Computed values

PBEsol gives K₂HgSeTe (space group No. 11) a bulk modulus K of 15 GPa.